DFT results

Formula, Space group, Case, Theory, Remark, Calculated Eg [eV], observed
CsAsTe2, R3m, -, DFT-HSE06, -, 1.2, -
La2GeMoO8, I-4, +1.6% equibiaxial strain in (001), DFT-PBEsol, -, 2.6, -
Y2SbSe, P4/mmm, -, DFT-HSE06, -, 0.0, -
ordered Ge0.5Si3.5C, R3m, P = 2 GPa, HSE12s, -, 0.0, -
Mg2AsP7, P1, +1% biaxial strain in the (001) plane, DFT-r2SCAN, -, 0.7, -
SrMg5Bi4, P-3m1, -, DFT-PBEsol, doubtful: the gap is so narrow that the bands may be crossed or inverted, 0.1, -
GeBi2SeTe3, R3m, "+3.6% biaxial strain in the (11-20) plane, other dimensions held", DFT-HSE06, -, 0.2, -
LuSbO4, P21/c, -, mTASK, -, 3.6, -
Cu2Ag3, Immm, keeping the Au2Ag3 lattice, DFT (LDA), -, 0.0, -
In2AlGaSe4, I-42m, keeping the In2AlGaTe4 lattice, GW (G0W0@HSE06), -, 1.1, -
Sr4P2BrI, R-3m, -, DFT-HSE06, -, 2.4, -
ZrIrAgAl, F-43m, -, HSE12s, -, 0.0, -
MgHf4InC2, P-6m2, -, DFT-PBEsol, -, 0.0, -
SnSi5, I-4m2, +3.6% uniaxial strain along [110], DFT-HSE06, -, 0.7, -
Ca2PtSe, P4/mmm, keeping the Ba2PtSe lattice, RS-DDH, -, 1.5, -
CaAgSbO4, I-4, -, B1WC, -, 2.5, -
Ag3NbSeTe3, R3m, -, DFT-HSE06, -, 0.6, -
AgAlO2, P6_3/mmc, -, DFT-r2SCAN, -, 1.9, "AgAlO2 (orthorhombic β, Pna21): band gap 2.95 eV"
K2Cd2F4BrCl, I4mm, -, DFT-PBEsol, -, 3.1, -
LiGaSi2O6, C222, -, sX-LDA, -, 6.0, -
fct FePt, -, P = 12 GPa, SCAN, -, 0.0, -
IrSbP, P2_1/c, +1.5% equibiaxial strain in (001), DD-RSH-CAM+SOC, -, 1.1, -
ReMoB2, Amm2, keeping the ReCrB2 lattice, HSEsol, -, 0.0, -
ZrSn3S3Se5, P3m1, keeping the TiSn3S3Se5 lattice, DFT-HSE06, -, 1.0, -
Zr2P, P4/nmm, -, DFT-HSE06, -, 0.0, -
NiAs-type MgTe, P6_3/mmc, -3% equibiaxial strain in (11-20), DFT-HSE06, -, 1.3, unstrained MgTe (phase not stated): band gap 3.49 eV
Hf2CN4, P-3m1, -, DFT-r2SCAN, -, 2.8, -
Cs5AuO2Te, P4/mmm, -, DD-r2SCANH, -, 3.3, -
CuGeNO, Pmc2_1, -, r2SCAN+D3(BJ)-ATM, -, 1.2, -
Ta5Re, P4/mmm, -, HSEsol, -, 0.0, -
PbSi3O8, P2/m, -, DFT-HSE06, -, 2.9, -
half-Heusler NbRhSn, -, "+1.5% [111] uniaxial strain, lateral dimensions fixed", r2SCANh, -, 1.3, -